Simulation summary

| crystal | space group | functional | remark | result | experiment |
|---|---|---|---|---|---|
| NaLaMn2As2O | P4/nmm, #129 | r²SCAN | - | largest local moment 3.92 μB; spontaneous magnetization 0.00 T; energetic preference for ferromagnetism over the lowest-lying alternative ordering -473 meV per magnetic atom | - |
| Ni8Mn4OS11 | P63mc, #186 | r²SCAN | - | largest local moment 4.11 μB; spontaneous magnetization 0.00 T; energetic preference for ferromagnetism over the lowest-lying alternative ordering -183 meV per magnetic atom | - |
| Zn4MnO5 | I-4m2, #119 | r2SCAN+U | - | largest local moment 3.99 μB; spontaneous magnetization 0.00 T; energetic preference for ferromagnetism over the lowest-lying alternative ordering -169 meV per magnetic atom | - |
| MnRuAl3 | P4mm | r²SCAN | - | largest local moment 3.42 μB; spontaneous magnetization 0.21 T; abs((N_↑ − N_↓)/(N_↑ + N_↓)) at E_F 15 %; energetic preference for ferromagnetism over the lowest-lying alternative ordering -14 meV per magnetic atom | - |
| Y3InC2 | Pmmn, #59 | r²SCAN | - | largest local moment 0.15 μB; spontaneous magnetization 0.00 T; abs((N_↑ − N_↓)/(N_↑ + N_↓)) at E_F 0.00 %; energetic preference for ferromagnetism over the lowest-lying alternative ordering -14 meV per magnetic atom | - |
| FeAuO2 | P41212 | r2SCAN+U | - | largest local moment 3.72 μB; spontaneous magnetization 0.00 T; energetic preference for ferromagnetism over the lowest-lying alternative ordering -246 meV per magnetic atom | - |
| Mn7Ti2O18 | C2/m, #12 | r2SCAN+U | the magnetic order is undecided | largest local moment 2.64 μB; spontaneous magnetization 0.64 T; energetic preference for ferromagnetism over the lowest-lying alternative ordering -8 meV per magnetic atom | - |
| Cu3Ti2O6 | C2/m, #12 | r2SCAN+U | - | largest local moment 0.67 μB; spontaneous magnetization 0.00 T; energetic preference for ferromagnetism over the lowest-lying alternative ordering -2 meV per magnetic atom | - |
| La3Pb | Pm-3m, #221 | r2SCAN+rVV10 | the magnetic order is undecided | largest local moment 0.19 μB; spontaneous magnetization 0.08 T; abs((N_↑ − N_↓)/(N_↑ + N_↓)) at E_F 11 %; energetic preference for ferromagnetism over the lowest-lying alternative ordering 1.3 meV per magnetic atom | - |
| CoPt2 | Immm | r²SCAN | - | largest local moment 2.21 μB; spontaneous magnetization 0.76 T; abs((N_↑ − N_↓)/(N_↑ + N_↓)) at E_F 29 %; energetic preference for ferromagnetism over the lowest-lying alternative ordering 64 meV per magnetic atom | - |
| Zr2CoNiGeSb | P21/m, #11 | r²SCAN | - | largest local moment 1.11 μB; spontaneous magnetization 0.00 T; abs((N_↑ − N_↓)/(N_↑ + N_↓)) at E_F 0.00 %; energetic preference for ferromagnetism over the lowest-lying alternative ordering -14 meV per magnetic atom | - |
| MoF3 | Pm-3m, #221 | r2SCAN+U | - | largest local moment 1.74 μB; spontaneous magnetization 0.00 T; energetic preference for ferromagnetism over the lowest-lying alternative ordering -91 meV per magnetic atom | MoF3 (distorted ReO3 type, R-3c): ordered moment 3 μB (for Mo) |
| AlSn6O8 | F-43m, #216 | r²SCAN | the magnetic order is undecided | largest local moment 0.05 μB; spontaneous magnetization 0.04 T; abs((N_↑ − N_↓)/(N_↑ + N_↓)) at E_F 59 %; energetic preference for ferromagnetism over the lowest-lying alternative ordering 1 meV per magnetic atom | - |
| CdMnO2 | R-3m, #166 | r2SCAN+U | - | largest local moment 4.28 μB; spontaneous magnetization 0.00 T; energetic preference for ferromagnetism over the lowest-lying alternative ordering -18 meV per magnetic atom | - |
| Rb5NiO4 | Pbca, #61 | r2SCAN+U | the magnetic order is undecided | largest local moment 1.86 μB; spontaneous magnetization 0.00 T; energetic preference for ferromagnetism over the lowest-lying alternative ordering -2 meV per magnetic atom | - |
| SrNiH3 | Cmcm, #63 | r²SCAN | - | largest local moment 0.37 μB; spontaneous magnetization 0.00 T; energetic preference for ferromagnetism over the lowest-lying alternative ordering -21 meV per magnetic atom | - |
| NpTa3B4O16 | C222, #21 | r²SCAN | the magnetic order is undecided | largest local moment 1.80 μB; spontaneous magnetization 0.11 T; energetic preference for ferromagnetism over the lowest-lying alternative ordering 0.0 meV per magnetic atom | - |
| La2NiSe2S2 | I4/mmm | r²SCAN | - | largest local moment 1.13 μB; spontaneous magnetization 0.00 T; energetic preference for ferromagnetism over the lowest-lying alternative ordering -172 meV per magnetic atom | - |
| HfSBr | R3m, #160 | r2SCAN+rVV10 | the magnetic order is undecided | largest local moment 0.27 μB; spontaneous magnetization 0.13 T; abs((N_↑ − N_↓)/(N_↑ + N_↓)) at E_F 75 %; energetic preference for ferromagnetism over the lowest-lying alternative ordering 0.0 meV per magnetic atom | - |
| Li6CrF8 | I4/mmm, #139 | r2SCAN+U | the magnetic order is undecided | largest local moment 3.08 μB; spontaneous magnetization 0.33 T; energetic preference for ferromagnetism over the lowest-lying alternative ordering 0.0 meV per magnetic atom | - |
| Sc6CrS8 | I4/mmm, #139 | r²SCAN | the magnetic order is undecided | largest local moment 3.34 μB; spontaneous magnetization 0.16 T; abs((N_↑ − N_↓)/(N_↑ + N_↓)) at E_F 0.00 %; energetic preference for ferromagnetism over the lowest-lying alternative ordering 1 meV per magnetic atom | - |
| PaMn2 | I4/mmm, #139 | r²SCAN | - | largest local moment 3.60 μB; spontaneous magnetization 0.00 T; abs((N_↑ − N_↓)/(N_↑ + N_↓)) at E_F 0.00 %; energetic preference for ferromagnetism over the lowest-lying alternative ordering -150 meV per magnetic atom | - |
| CaTc2Ge2 | I4/mmm, #139 | r²SCAN | - | largest local moment 0.96 μB; spontaneous magnetization 0.00 T; abs((N_↑ − N_↓)/(N_↑ + N_↓)) at E_F 0.00 %; energetic preference for ferromagnetism over the lowest-lying alternative ordering -7 meV per magnetic atom | - |
| NaMo2O4 | P-1, #2 | r2SCAN+U | - | largest local moment 1.76 μB; spontaneous magnetization 0.00 T; energetic preference for ferromagnetism over the lowest-lying alternative ordering -48 meV per magnetic atom | - |
| Mn2MoGe | I4/mmm, #139 | r2SCAN+rVV10 | - | largest local moment 3.40 μB; spontaneous magnetization 0.00 T; abs((N_↑ − N_↓)/(N_↑ + N_↓)) at E_F 0.00 %; energetic preference for ferromagnetism over the lowest-lying alternative ordering -105 meV per magnetic atom | - |
| CaCo3O(PO4)3 | P21/m | r2SCAN+U | - | largest local moment 3.02 μB; spontaneous magnetization 0.00 T | - |
| LiCm7O12 | R-3, #148 | r²SCAN | the magnetic order is undecided | largest local moment 6.23 μB; spontaneous magnetization 0.00 T; abs((N_↑ − N_↓)/(N_↑ + N_↓)) at E_F 0.00 %; energetic preference for ferromagnetism over the lowest-lying alternative ordering -1 meV per magnetic atom | - |
| Sr15LaBi12Br4 | P2, #3 | r2SCAN+rVV10 | the magnetic order is undecided | largest local moment 0.10 μB; spontaneous magnetization 0.01 T; abs((N_↑ − N_↓)/(N_↑ + N_↓)) at E_F 78 % | - |
| CsNa4Ba | F-43m | r²SCAN | - | largest local moment 0.14 μB; spontaneous magnetization 0.00 T; abs((N_↑ − N_↓)/(N_↑ + N_↓)) at E_F 0.00 % | - |
| ZrFeRuSn | F-43m, #216 | r2SCAN+rVV10 | - | largest local moment 1.18 μB; spontaneous magnetization 0.00 T; energetic preference for ferromagnetism over the lowest-lying alternative ordering -34 meV per magnetic atom | - |
| Mg12Ti3CO13N | P3m1, #156 | r²SCAN | the magnetic order is undecided | largest local moment 0.33 μB; spontaneous magnetization 0.02 T; abs((N_↑ − N_↓)/(N_↑ + N_↓)) at E_F 35 %; energetic preference for ferromagnetism over the lowest-lying alternative ordering 0.0 meV per magnetic atom | - |
| Ti3Cu | Pm-3n, #223 | r²SCAN | the magnetic order is undecided | largest local moment 0.30 μB; spontaneous magnetization 0.00 T; abs((N_↑ − N_↓)/(N_↑ + N_↓)) at E_F 0.00 %; energetic preference for ferromagnetism over the lowest-lying alternative ordering -4 meV per magnetic atom | - |